DFT results

bare Ru(0001), ordered monolayer of the thiol C10H5F17S (R-SH → RS* + ½ H2, R = 1H,1H,2H,2H-perfluorodecyl), 3.17 molecules per nm², 2 per cell; optB88-vdW on rev-vdW-DF2 geometries (remark: not checked against measurements); energy change per molecule on reaction of the gas with the uncoated surface (negative if energy is released): -3.17 eV